DFT results

| crystal | symmetry | system | method | remark | result |
|---|---|---|---|---|---|
| GeSi2O6 | C2 | +1% biaxial strain in the (001) plane | DFT (r2SCAN) | doubtful | hole mass (harmonic mean over directions) 3.266 m_e |
| ZnCd₂S₂Se | P3m1, trigonal | +2.25% biaxial strain in the (0001) plane | DFT (PBE) | - | hole mass (harmonic mean over directions) 0.325 m_e |
| AlGa₃P₃As | Cm, monoclinic | +3% uniaxial strain along [010], other dimensions held | r2SCAN+rVV10 | - | hole mass (harmonic mean over directions) 0.230 m_e |
| ZrGeSi2O8 | P3 | at 4 GPa | DFT (PBE) | doubtful | hole mass (harmonic mean over directions) 2.655 m_e |
| ReVS₄ | - | 2D form, +1% biaxial strain in its plane | LDA (VWN) | - | hole mass (harmonic mean over directions) 2.338 m_e |
| GaAl2P3 | I-4m2 | -2% biaxial strain in the (100) plane | DFT (PBEsol) | - | hole mass (harmonic mean over directions) 0.315 m_e; energy relative to the unstrained cell 9.325 meV/atom; mean in-plane stress, positive in tension -3.646 GPa |
| tungsten sulfoselenide | P-6m2, hexagonal | -2.25% uniaxial strain along [11-20] | GFN1-xTB (tight binding) | - | hole mass (harmonic mean over directions) 0.759 m_e; energy relative to the unstrained cell 5.729 meV/atom; uniaxial stress, positive in tension -4.713 GPa |
| Ga₄In₄S₃Se₅ | P3m1, trigonal | +6.75% shear strain between [1-100] and [0001] | RPBE+D3 | doubtful: the cell's symmetry or starting geometry may have kept it from a lower structure | hole mass (harmonic mean over directions) 0.295 m_e |